{"formula": "(010)-oriented MgMo3S4 surface", "sg": "P-1", "case": "S termination above S and Mg, from the bulk band edges", "xc": "DFT-r2SCAN", "valence band maximum below the vacuum level [eV]": 4.9}
{"formula": "(001)-oriented copper metasilicate surface", "sg": "Pmma", "case": "O (out of SiO) termination above Si (out of SiO) and 2 O, from the bulk band edges", "xc": "DFT-HSE06", "valence band maximum below the vacuum level [eV]": 8.2}
{"formula": "Na6CdCl8", "sg": "Fm-3m", "case": "Cl interstitial, at the chemical potential limit most favorable to the defect", "xc": "r2SCAN with HSE06 band edges", "defect formation energy of the +1 charge state for EF at the valence band edge [eV]": 0.80, "defect formation energy of the 0 charge state for EF at the valence band edge [eV]": 2.52, "defect formation energy of the -1 charge state for EF at the valence band edge [eV]": 5.01}
{"formula": "CaGeO3 perovskite", "sg": "Pnma", "case": "Ca vacancy", "xc": "r2SCAN with HSE06 band edges", "ZPL (e⁻ capture at q = -1) [eV]": 2.56, "reorganization energy for electron capture by the q = -1 defect [eV]": 1.08, "average vibrational quantum for electron capture by a centre of charge -1 [meV]": 60, "Huang–Rhys factor S (lower bound, electron capture, q = -1)": 18.0, "classical nonradiative multiphonon (NMP) barrier for electron capture in charge state -1 [eV]": 0.51, "photoluminescence peak energy for radiative recombination of a conduction-band electron with the defect in charge state -1 [eV]": 1.48}
{"formula": "bismuthyl nitrate", "sg": "Pcca", "case": "O monovacancy, Wyckoff position 4d (0.25, 0, 0.01), chemical potentials set by the host's decomposition products", "xc": "r2SCAN+rVV10 with HSE06 band edges", "remark": "further charges may be stable", "defect formation energy of the +2 charge state for EF at the valence band edge [eV]": -1.13, "defect formation energy of the +1 charge state for EF at the valence band edge [eV]": 1.60, "defect formation energy of the 0 charge state for EF at the valence band edge [eV]": 4.12}
{"formula": "kyanite-type Al2GeO5", "sg": "P-1", "case": "interstitial Ge, in the growth that favours it most", "xc": "r2SCAN with HSE06 band edges", "remark": "further charges may be stable", "defect formation energy of the +4 charge state for EF at the valence band edge [eV]": -7.77, "defect formation energy of the +3 charge state for EF at the valence band edge [eV]": -4.29, "defect formation energy of the +2 charge state for EF at the valence band edge [eV]": -1.18, "defect formation energy of the +1 charge state for EF at the valence band edge [eV]": 3.43, "defect formation energy of the 0 charge state for EF at the valence band edge [eV]": 7.96}
{"formula": "rhombohedral lanthanum aluminate", "sg": "R-3c", "case": "substitutional Ca on the La site adjacent to substitutional Mg on the Al site", "xc": "DFT-HSE06", "net spin moment at charge 0 [Bohr magnetons]": 0, "net spin moment at charge -2 [Bohr magnetons]": 0}
{"formula": "Ba2TaO3N", "sg": "Cmcm", "case": "(011) surface, ending in Ba2TaO3N over Ba2TaO3N, from the bulk band edges", "xc": "DFT-r2SCAN", "valence band maximum below the vacuum level [eV]": 3.3}
{"formula": "Cu0.746Pt0.254", "sg": "Fm-3m", "case": "random alloy", "xc": "DFT-r2SCAN", "ΔEf [eV/atom]": -0.1}
{"formula": "(001)-oriented NaCuZr2F11 surface", "sg": "P-1", "case": "a half layer of Na termination above F, from the bulk band edges", "xc": "DFT-HSE06", "valence band maximum below the vacuum level [eV]": 9.4}
{"formula": "orthorhombic dicalcium germanide", "case": "neutral Ge monovacancy, Ge-rich conditions", "xc": "DFT-r2SCAN", "formation energy before relaxation [eV]": 3.46, "change in net magnetisation [Bohr magnetons]": 1.9}
{"formula": "baddeleyite (zirconia)", "case": "substitutional Ge on the Zr site adjacent to a Zr monovacancy", "xc": "DFT-r2SCAN", "remark": "Ge_Zr–v_Zr(-4) may not be converged; v_Zr can rearrange into a lower defect", "pairing energy (Ge_{Zr}^0 + V_{Zr}^4- → (Ge_{Zr}-V_{Zr})^4-, positive if bound) [eV]": 0.53}
{"formula": "(10-1)-oriented Sr2HoRuO6 surface", "sg": "P2_1/c", "case": "O termination above O and O, from the bulk band edges", "xc": "DFT-r2SCAN", "remark": "4f levels left out", "valence band maximum below the vacuum level [eV]": 5.4}
{"formula": "Ni3Sn4", "sg": "C2/m", "case": "dilute Zn solute", "xc": "DFT-r2SCAN", "remark": "it replaces Ni; with a chemical potential of -0.42 eV for the replaced atom", "ΔH_sol (elemental solute reference) [eV]": 0.29}
{"formula": "wurtzite-kesterite Ag2ZnSiS4", "case": "antisite Zn on the Ag sublattice, 2a site (0.23, 0.32, 0.75), most favorable growth conditions for the defect", "xc": "r2SCAN with HSE06 band edges", "defect formation energy of the +1 charge state for EF at the valence band edge [eV]": -0.79, "defect formation energy of the -1 charge state for EF at the valence band edge [eV]": 5.03}
{"formula": "(0001)-oriented SrPtSb surface", "sg": "P-6m2", "case": "PtSb termination above Sr", "xc": "r2SCAN+rVV10", "WF [eV]": 5.1}